We ran HSE06 on CoPdCu (space group Imm2) (remark: doubtful: it relaxed to a cell whose proportions differ from the given one's by over 8%; without LO-TO splitting) and found that its top zone-centre optical mode is 220 cm^-1.
When orthorhombic Sr3SiO (space group Imma) is calculated with PET-OMAD-S (machine-learned potential) (remark: without LO-TO splitting), the top zone-centre optical mode is 357 cm^-1.
When orthorhombic ordered Ca4NSbTe0.5Se0.5 (space group Amm2) is calculated with PBEsol (remark: without LO-TO splitting), the top zone-centre optical mode is 469 cm^-1.
We ran PBEsol on Y6Co4NiPd (space group I4/mmm) (-2.4% uniaxial strain along [100]) (remark: without LO-TO splitting) and found that its top zone-centre optical mode is 200 cm^-1.
We ran MACE-MPA-0 (machine-learned potential) on monoclinic InGa3NAs3 (space group Pm) (remark: without LO-TO splitting) and found that its top zone-centre optical mode is 451 cm^-1.
We ran HSE03 on orthorhombic InAl2P3 (space group Immm) (remark: without LO-TO splitting) and found that its top zone-centre optical mode is 325 cm^-1.
We ran PET-OMAD-S (machine-learned potential) on hexagonal LaZnSi (space group P-6m2) (remark: without LO-TO splitting) and found that its top zone-centre optical mode is 320 cm^-1.
When orthorhombic In2AlBAs4 (space group Amm2) (pressurized to 2 GPa) is calculated with PBEsol (remark: without LO-TO splitting), the top zone-centre optical mode is 545 cm^-1.
We ran PET-OMat-S (machine-learned potential) on tetragonal Au2ZnGeTe4 (space group I-4) (remark: without LO-TO splitting) and found that its top zone-centre optical mode is 191 cm^-1.
We ran r2SCAN on tetragonal LaFe2Ga2 (space group I4/mmm) (remark: without LO-TO splitting) and found that its top zone-centre optical mode is 239 cm^-1.
We ran PET-OMat-S (machine-learned potential) on Ba2IrNiO6 (space group Fm-3m) (+2% biaxial strain in the (001) plane) (remark: without LO-TO splitting) and found that its top zone-centre optical mode is 689 cm^-1.
When Y2GeS (space group R-3m) is calculated with PBEsol (remark: without LO-TO splitting), the top zone-centre optical mode is 256 cm^-1.
When rhombohedral HfCoNiSi3 (space group R3m) is calculated with PBEsol (remark: without LO-TO splitting), the top zone-centre optical mode is 348 cm^-1.
We ran MACE-MPA-0 (machine-learned potential) on cubic W6AlGe (space group Pm-3) (remark: without LO-TO splitting) and found that its top zone-centre optical mode is 326 cm^-1.
We ran SevenNet-0 (machine-learned potential) on monoclinic Ba2SrAl2O6 (space group C2/m) (remark: without LO-TO splitting) and found that its top zone-centre optical mode is 881 cm^-1.
When tetragonal Mn2AlSi (space group I4mm) is calculated with PET-OMat-S (machine-learned potential) (remark: without LO-TO splitting), the top zone-centre optical mode is 420 cm^-1.
When tetragonal Ba2IrZnN (space group P4/mmm) (+1% [110] uniaxial strain) is calculated with N12 (remark: without LO-TO splitting), the top zone-centre optical mode is 855 cm^-1.
We ran PBEsol on Hg2Be4S3Se3 (space group P3m1) (remark: without LO-TO splitting) and found that its top zone-centre optical mode is 636 cm^-1.
We ran PBEsol on cubic NbCo2Zn (space group Fm-3m) (under biaxial strain of +2.4% in the (001) plane, other dimensions fixed) (remark: without LO-TO splitting) and found that its top zone-centre optical mode is 214 cm^-1.
We ran BEEF-vdW on cubic BaFeO3 (space group Pm-3m) (under biaxial strain of -2.25% in the (001) plane, other dimensions fixed) (remark: without LO-TO splitting) and found that its top zone-centre optical mode is 462 cm^-1.
We ran HSEsol on cubic Cu3In (space group Pm-3m) (remark: without LO-TO splitting) and found that its top zone-centre optical mode is 208 cm^-1.
When tetragonal W2RuNi (space group P4/mmm) is calculated with BEEF-vdW (remark: without LO-TO splitting), the top zone-centre optical mode is 234 cm^-1.
When rhombohedral Cs2FCl (space group R-3m) is calculated with PBEsol (remark: without LO-TO splitting), the top zone-centre optical mode is 175 cm^-1.
We ran PBEsol on monoclinic Ba2V3O9 (space group P2_1) ((001) in-plane biaxial strain of -1%) (remark: without LO-TO splitting) and found that its top zone-centre optical mode is 918 cm^-1.
When orthorhombic ordered AlP0.2As0.4Sb0.4 (space group Imm2) is calculated with HSE12s (remark: without LO-TO splitting), the top zone-centre optical mode is 418 cm^-1.
We ran r2SCAN on tetragonal MgNi (space group P4/mmm) (remark: without LO-TO splitting) and found that its top zone-centre optical mode is 294 cm^-1.
When rhombohedral platinum diselenide (PtSe2) (space group R-3m) is calculated with HSE06+D3(BJ) (remark: without LO-TO splitting), the top zone-centre optical mode is 246 cm^-1.
We ran LDA on GeF4 (space group I-43m) (at 3 GPa) (remark: without LO-TO splitting) and found that its top zone-centre optical mode is 754 cm^-1.
We ran PBEsol on triclinic Cu2HgBrCl2I (space group P1) ((001) in-plane biaxial strain of -0.8%) (remark: without LO-TO splitting) and found that its top zone-centre optical mode is 245 cm^-1.
When tetragonal scandium niobate (ScNbO4) (space group I4_1/a) is calculated with PBEsol (remark: without LO-TO splitting), the top zone-centre optical mode is 775 cm^-1.
We ran PBEsol on trigonal Cd5HgS4Se2 (space group P-3m1) (remark: without LO-TO splitting) and found that its top zone-centre optical mode is 249 cm^-1.
When monoclinic LiCdInSe3 (space group Cm) ((001) in-plane biaxial strain of -1.2%) is calculated with r2SCAN (remark: without LO-TO splitting), the top zone-centre optical mode is 372 cm^-1.